With r2SCAN ΔSCF on r2SCAN+rVV10 geometries, we obtain for a Cl atom (in Cl4Ta; bonded to Ta, and to Mo of the surface; one of 2 alike) of the adsorbed product of the step TaCl5 → TaCl4* + Cl* on bare Mo(110) (coverage 0.89 per nm²) (remark: its lab check passed, but had no case like this; the product may have lower forms) a core-level Cl 2p3/2 binding energy (from the Fermi level, calibrated to one measured line) of 199.11 eV.

Calculations on a Cl atom (in Cl5Si2; bonded to Si; one of 5 alike) of reacted Si2Cl6 (split into Cl5Si2 (on O) and Cl (on Ga)) on amorphous InGaZnO4 with 6.9 OH per nm² (coverage 0.86 per nm²) with PBEsol ΔSCF on r2SCAN+rVV10 geometries (remark: its lab check passed, but had no case like this; one small patch, and a learned potential made the glass; the surface is metastable, as it has a lower form; other products may be lower) yield a core-level Cl 2p3/2 binding energy (from the vacuum level of the adsorbate-free surface, calibrated to one measured line) of 204.95 eV.

With PBEsol ΔSCF on r2SCAN+rVV10 geometries, we obtain for a Cl atom (in Cl3Hf; bonded to Hf; one of 3 alike) of reacted HfCl4 (split into Cl3FHf (with F from the slab, on F) and Cl (on Si)) on Si(111), with one F on each top Si atom (coverage 0.87 per nm²) (remark: its lab check passed, but had no case like this; an idealized termination; other products may be lower) a core-level Cl 2p3/2 binding energy (from the vacuum level of the adsorbate-free surface, calibrated to one measured line) of 205.13 eV.

Calculations on a Cl atom (in BCl2; bonded to B, and to Ru of the surface; one of 2 alike) of the adsorbed product of the step BCl3 → BCl2* + Cl* on bare Ru(0001) (coverage 0.99 per nm²) with r2SCAN ΔSCF on r2SCAN+rVV10 geometries (remark: its lab check passed, but had no case like this; the product may have lower forms) yield a core-level Cl 2p3/2 binding energy (from the Fermi level, calibrated to one measured line) of 199.14 eV.

With HSE06 ΔSCF on r2SCAN+rVV10 geometries, we obtain for a Cl atom (bonded to Ta; Cl-Ta 2.32 Å; one of 4 alike) of intact adsorbed TaCl5 on α-cristobalite SiO2(101) surface with 2.4 OSi(CH3)3 and 2.4 OH groups per nm² (coverage 0.61 per nm²) (remark: its lab check passed, but had no case like this; one of several forms of this termination) a core-level Cl 2p3/2 binding energy (from the vacuum level of the adsorbate-free surface, calibrated to one measured line) of 203.94 eV.

Calculations on a Cl atom (bonded to Ti of the surface; one of 2 alike) of reacted Cl2 (split into 2 × Cl (on Ti)) on bare C54-TiSi2(001) (coverage 0.64 per nm²) with RPBE ΔSCF on r2SCAN+rVV10 geometries (remark: its lab check passed, but had no case like this; the thin slab distorts; the surface is metastable, as it has a lower form; other products may be lower) yield a core-level Cl 2p3/2 binding energy (from the Fermi level, calibrated to one measured line) of 198.08 eV.

Calculations on a Cl atom (in Cl2Hf; bonded to Hf) of the adsorbed product of the step HfCl3* → HfCl2* + Cl* (earlier: HfCl4 dissociates at its bond to Cl) on bare m-HfO2(-111) surface (coverage 0.76 per nm²) with HSE06 ΔSCF on r2SCAN+rVV10 geometries (remark: its lab check passed, but had no case like this; the product may have lower forms) yield a core-level Cl 2p3/2 binding energy (from the vacuum level of the adsorbate-free surface, calibrated to one measured line) of 203.84 eV.

With r2SCAN ΔSCF on r2SCAN+rVV10 geometries, we obtain for a Cl atom (bonded to Ti, and to Al of the surface; Cl-Ti 2.66 Å, Cl-surface Al 2.30 Å) of intact adsorbed TiCl4 on F-terminated amorphous Al2O3 (7.2 F nm⁻²) (coverage 0.90 per nm²) (remark: its lab check passed, but had no case like this; one small patch, and a learned potential made the glass; the surface is metastable, as it has a lower form; partly dissociated, with a bond stretched by over 18%; a bond of the surface opens) a core-level Cl 2p3/2 binding energy (from the vacuum level of the adsorbate-free surface, calibrated to one measured line) of 206.06 eV.

With RPBE ΔSCF on r2SCAN+rVV10 geometries, we obtain for a Cl atom (bonded to Ta, and to 2 Rh of the surface; one of 2 alike) of intact adsorbed TaCl5 on bare Rh(111) (coverage 1.01 per nm²) (remark: its lab check passed, but had no case like this) a core-level Cl 2p3/2 binding energy (from the Fermi level, calibrated to one measured line) of 198.76 eV.

Calculations on a Cl atom (in Cl2Si; bonded to Si) of reacted Si2Cl6 (split into ClSi (on W), Cl2Si (on W) and 3 × Cl (on W)) on uncovered (110) face of tungsten (coverage 0.88 per nm²) with RPBE ΔSCF on r2SCAN+rVV10 geometries (remark: its lab check passed, but had no case like this; other products may be lower) yield a core-level Cl 2p3/2 binding energy (from the Fermi level, calibrated to one measured line) of 198.89 eV.

Calculations on a Cl atom (no bond to the surface; accepting 3 H bonds from O) of reacted HfCl4 (split into Cl3Hf (on O) and Cl (with no bond to the surface)) on OH-terminated AlN(0001) with H2O replacing OH on one in four of the top Al atoms (coverage 1.00 per nm²) with PBEsol ΔSCF on r2SCAN+rVV10 geometries (remark: its lab check passed, but had no case like this; the slab has an unscreened polarization field; the surface is metastable, as it has a lower form; the slab's own field lowers the top's lines by roughly 0.55 eV against the substrate's; other products may be lower) yield a core-level Cl 2p3/2 binding energy (from the vacuum level of the adsorbate-free surface, calibrated to one measured line) of 202.25 eV.

Calculations on a Cl atom (bonded to Mo, and to Zr of the surface; one of 2 alike) of intact adsorbed MoO2Cl2 on bare m-ZrO2(-111) surface (coverage 0.75 per nm²) with PBEsol ΔSCF on r2SCAN+rVV10 geometries (remark: its lab check passed, but had no case like this; at best metastable, as a reacted form is lower) yield a core-level Cl 2p3/2 binding energy (from the vacuum level of the adsorbate-free surface, calibrated to one measured line) of 203.66 eV.

Calculations on a Cl atom (bonded to Zr, and to Si of the surface; one of 2 alike) of intact adsorbed ZrCl4 on uncovered (111) face of CoSi2 with a terminal silicon–cobalt–silicon trilayer (coverage 0.91 per nm²) with RPBE ΔSCF on r2SCAN+rVV10 geometries (remark: its lab check passed, but had no case like this; at best metastable, as a reacted form is lower) yield a core-level Cl 2p3/2 binding energy (from the Fermi level, calibrated to one measured line) of 198.77 eV.

Calculations on a Cl atom (bonded to Mo, and to 2 Cu of the surface; one of 2 alike) of intact adsorbed MoOCl4 on bare Cu(111) (coverage 1.14 per nm²) with RPBE ΔSCF on r2SCAN+rVV10 geometries (remark: its lab check passed, but had no case like this; at best metastable, as a reacted form is lower) yield a core-level Cl 2p3/2 binding energy (from the Fermi level, calibrated to one measured line) of 198.83 eV.

Calculations on a Cl atom (bonded to Si, and to Ti of the surface; Cl-Si 2.12 Å, Cl-surface Ti 2.77 Å) of intact adsorbed Si(nPr)Cl3 on bare TiN(100) (coverage 0.86 per nm²) with PBEsol ΔSCF on r2SCAN+rVV10 geometries (remark: its lab check passed, but had no case like this; at best metastable, as a reacted form is lower; a bond of the surface opens) yield a core-level Cl 2p3/2 binding energy (from the Fermi level, calibrated to one measured line) of 200.36 eV.

Calculations on a Cl atom (in Cl4Si2; bonded to Si; Cl-Si 2.17 Å) of the adsorbed product of the step N-H* + N-Si(SiCl3)Cl2* → (N)2Si(SiCl3)Cl* + HCl (earlier: Si2Cl6 binds at N-H and loses Cl as HCl; SiCl3 = trichlorosilyl) on Si3N4(0001) (β phase, NH2: 6.0 nm⁻², NH: 6.0 nm⁻²) (coverage 0.67 per nm²) with PBEsol ΔSCF on r2SCAN+rVV10 geometries (remark: its lab check passed, but had no case like this; the product may have lower forms) yield a core-level Cl 2p3/2 binding energy (from the vacuum level of the adsorbate-free surface, calibrated to one measured line) of 202.21 eV.